Computed values

Q: What does rVV10 give for C₆H₃I₃ [P2₁2₁2₁]?
A: The lowest optical phonon at the zone centre (negative if imaginary) is 19.52 cm⁻¹.

Q: What does r2SCAN give for Pd₈InSn₂ [C2/m]?
A: The lowest optical phonon at the zone centre (negative if imaginary) is 63.77 cm⁻¹.

Task: estimate the SevenNet-0 (machine-learned potential) result for NaCuZrTe₃ [Cmcm].
Answer: lowest optical phonon at the zone centre (negative if imaginary) 26.64 cm⁻¹

Task: estimate the MACE-MPA-0 (machine-learned potential) result for Rb₃OsS₄ [I4/mmm] (remark: doubtful: it relaxed to a cell whose proportions differ from the given one's by over 8%).
Answer: lowest optical phonon at the zone centre (negative if imaginary) -65.99 cm⁻¹

Q: What does PBEsol give for Hf₅Mn₄Ru [P4/mmm]?
A: The lowest optical phonon at the zone centre (negative if imaginary) is 41.47 cm⁻¹.

Q: What does PBEsol give for La₂RhCd₄Ge₂ [I4/mmm]?
A: The lowest optical phonon at the zone centre (negative if imaginary) is 48.97 cm⁻¹.

Q: What does MACE-MPA-0 (machine-learned potential) give for Mg₃WN₄ [C2/m]?
A: The lowest optical phonon at the zone centre (negative if imaginary) is 93.92 cm⁻¹.

Task: estimate the SevenNet-l3i5 (machine-learned potential) result for Cu₆ZnO₈ [Fm3̄m].
Answer: lowest optical phonon at the zone centre (negative if imaginary) 106.6 cm⁻¹

Task: estimate the PBEsol result for BaNiCu2 [R-3m].
Answer: lowest optical phonon at the zone centre (negative if imaginary) 49.12 cm⁻¹

Task: estimate the PET-OMAD-S (machine-learned potential) result for Ir₄B [R3̄m].
Answer: lowest optical phonon at the zone centre (negative if imaginary) 90.75 cm⁻¹

Q: What does HSE06 give for V₂MoZrN₄ [P6̄m2]?
A: The lowest optical phonon at the zone centre (negative if imaginary) is 132.7 cm⁻¹.

Task: estimate the r²SCAN+D3(BJ) result for C₅H₅BrNO₄Re [P1̄] (at 2 GPa).
Answer: lowest optical phonon at the zone centre (negative if imaginary) 29.03 cm⁻¹

Q: What does SevenNet-l3i5 (machine-learned potential) give for Lu2FeO4 [I4/mmm]?
A: The lowest optical phonon at the zone centre (negative if imaginary) is -170.3 cm⁻¹.

Task: estimate the PBEsol result for FePd₃Ag [Cmcm].
Answer: lowest optical phonon at the zone centre (negative if imaginary) 91.58 cm⁻¹

Q: What does PBEsol give for In₂Al₃AsP₄ [R3m]?
A: The lowest optical phonon at the zone centre (negative if imaginary) is 38.17 cm⁻¹.

Task: estimate the HSE06 result for NbFe2Al [P4/mmm].
Answer: lowest optical phonon at the zone centre (negative if imaginary) 200.7 cm⁻¹

Q: What does PET-MAD-S 1.6+D3(BJ) (machine-learned potential) give for C₂H₅F₆N₂Bi [P2₁/c]?
A: The lowest optical phonon at the zone centre (negative if imaginary) is 32.10 cm⁻¹.

Q: What does HSE06 give for H8Ni3P2O12 [P21/c]?
A: The lowest optical phonon at the zone centre (negative if imaginary) is 89.09 cm⁻¹.

Task: estimate the PET-MAD-S 1.6 (machine-learned potential) result for Ag₂ZnGeSe₂Te₂ [P1].
Answer: lowest optical phonon at the zone centre (negative if imaginary) 21.55 cm⁻¹

Task: estimate the MACE-MPA-0 (machine-learned potential) result for Cd2Be3Se5 [I-4m2].
Answer: lowest optical phonon at the zone centre (negative if imaginary) 38.20 cm⁻¹

Q: What does SevenNet-l3i5 (machine-learned potential) give for LaZrC₂ [R3̄m]?
A: The lowest optical phonon at the zone centre (negative if imaginary) is 123.7 cm⁻¹.

Task: estimate the PET-OMat-S (machine-learned potential) result for Sc4PtAu2Ga [R-3m].
Answer: lowest optical phonon at the zone centre (negative if imaginary) 20.10 cm⁻¹

Task: estimate the MACE-MPA-0 (machine-learned potential) result for Co₇Ag [Fm3̄m].
Answer: lowest optical phonon at the zone centre (negative if imaginary) 73.03 cm⁻¹

Task: estimate the SevenNet-l3i5+D3(BJ) (machine-learned potential) result for CdGaSbS [R3m].
Answer: lowest optical phonon at the zone centre (negative if imaginary) 44.35 cm⁻¹